Calculated properties

| compound | symmetry | case | functional | result |
|---|---|---|---|---|
| BiTi$_{2}$ | I4/mmm, no. 139 | pressure: 8 GPa | TM | DOS near E$_{F}$ (about ±0.2 eV) 1.148 states/eV per atom |
| AuPt$_{3}$Zn$_{4}$ | P4/mmm, no. 123 | [100] axis strained uniaxially by +1% | DFT-r2SCAN | DOS near E$_{F}$ (about ±0.2 eV) 0.227 states/eV per atom; energy relative to the unstrained structure 0.592 meV atom⁻¹; uniaxial stress σ (positive in tension) 1.423 GPa |
| CoIn$_{8}$ | P$\bar{6}$2m, no. 189 | ε$_{biax}$ = -1.5% in the (0001) plane | DFT-PBEsol | DOS near E$_{F}$ (about ±0.2 eV) 0.453 states/eV per atom; average in-plane normal stress (+ tensile, − compressive) -0.832 GPa |
| TaSiC2 | P-4m2 | - | DFT (LDA) | DOS near E$_{F}$ (about ±0.2 eV) 0.529 states/eV per atom; ⟨v$_{F}$⟩ 4.033 10⁵ m/s |
| Co$_{2}$Ge$_{2}$Y | I4/mmm, no. 139 | - | DFT-PBEsol | DOS near E$_{F}$ (about ±0.2 eV) 0.649 states/eV per atom |
| UV$_{2}$ | P6/mmm, no. 191 | - | DFT-PBEsol | DOS near E$_{F}$ (about ±0.2 eV) 2.390 states/eV per atom; ⟨v$_{F}$⟩ 1.995 10⁵ m/s |
| CrSn4C5 | P3m1 | - | DFT-PBEsol | DOS near E$_{F}$ (about ±0.2 eV) 0.178 states/eV per atom; spin polarization P close to the Fermi level 97.96 %; largest single-site spin moment (m$_{max}$) 2.051 Bohr magnetons |
| Co$_{3}$Mo | P$\bar{6}$m2, no. 187 | - | DFT (LDA) | DOS near E$_{F}$ (about ±0.2 eV) 1.261 states/eV per atom; ⟨v$_{F}$⟩ 2.722 10⁵ m/s; spin polarization P close to the Fermi level -8.59 %; largest single-site spin moment (m$_{max}$) 1.489 Bohr magnetons |